{"formula": "amorphous InGaZnO4 generated with a cooling rate of 3 K/ps", "case": "Zn atom (neighbours O at 1.80, 1.85 and 1.99 Å; nearest metal Zn at 2.85 Å; 2.4 Å from the defect) at an O vacancy (charge +2; the missing O was bonded to 2 In, 1 Ga and 1 Zn; nearest metals In at 2.3 Å, Zn at 2.4 Å, In at 2.4 Å, Ga at 2.7 Å and Zn at 3.2 Å)", "xc": "HSE06 ΔSCF on r²SCAN geometries", "remark": "not checked against measurements; a learned potential made the glass; without the cell's charged background, about 0.2 eV higher per unit of positive charge", "core-level Zn 2p binding-energy shift (relative to its element's mean in the defect-free film) [eV]": 1.14}
{"formula": "α-cristobalite SiO2(101) surface with 4.9 single silanol groups per nm²", "case": "O atom (in C2H7O2Si; bonded to O and Si) of the adsorbed product of the step O-SiMe2(NMe2)* + H2O2 → O-SiMe2(OOH)* + HNMe2 (earlier: SiMe2(NMe2)2 binds at O-H and loses NMe2 as HNMe2), at a coverage of 0.61/nm²", "xc": "r²SCAN ΔSCF on r²SCAN+rVV10 geometries", "remark": "its lab check passed, but had no case like this; the product may have lower forms; less sure, as electrons probably drifted into a level that the hole pulls down", "core-level O 1s binding energy (from the vacuum level of the adsorbate-free surface, calibrated to one measured line) [eV]": 538.81, "core-level O 1s binding-energy shift (relative to the substrate's own line) [eV]": 0.84, "final-state (screening) part of the O 1s shift (relative to the substrate's own line) [eV]": -0.01}